Calculated properties

crystal & symmetry & method & remark & result \\
\hline
SnVO$_{2}$ & C2/m & r2SCAN+U & - & density 6.14 g/cm³; energy above competing phases 111 meV/atom; states at Fermi level 0.12 per eV per atom \\
Y$_{4}$Mg$_{3}$Tl & R$\bar{3}$m & r²SCAN & - & magnetic moment 0.0 μB/atom \\
dimanganese arsenide & P4/nmm & r²SCAN & - & formation energy -0.4 eV/atom \\
CaInF$_{5}$ & C2/c & r²SCAN & - & shear modulus 23 GPa; Young's modulus 65 GPa \\
Ca$_{2}$AsI & R$\bar{3}$m & r²SCAN & - & density 3.77 g/cm³; energy above competing phases -45 meV/atom; cohesive energy 3.72 eV/atom \\
KNa$_{7}$Al$_{8}$Si$_{8}$O$_{32}$ & P1 & r²SCAN & - & bulk modulus 45 GPa \\
(111)-oriented Ti$_{5}$In$_{4}$Al surface & P4/mmm & PBEsol & - & work function 4.1 eV \\
(001)-oriented Ba$_{5}$OS$_{4}$ surface & I4 & r²SCAN & - & surface energy 0.4 J/m2 \\
SnMo$_{6}$Se$_{8}$ Chevrel phase & - & r²SCAN & - & formation energy -0.6 eV/atom \\
CoTi$_{4}$S$_{8}$ & C2/m & r²SCAN & the magnetic order is undecided & largest atomic moment 1.82 μB; magnetisation 0.07 T; size of the spin polarisation at Fermi level 30 %; lead of parallel spins over the best other order 7 meV per magnetic atom \\
Y2NpS3 & P-3m1 & r²SCAN & - & largest atomic moment 3.70 μB; magnetisation 0.00 T; size of the spin polarisation at Fermi level 0.00 %; lead of parallel spins over the best other order -16 meV per magnetic atom \\
NaCaAs3O9 & P-1 & r2SCAN+rVV10 & - & density 3.75 g/cm³; energy above competing phases 74 meV/atom; cohesive energy 4.54 eV/atom \\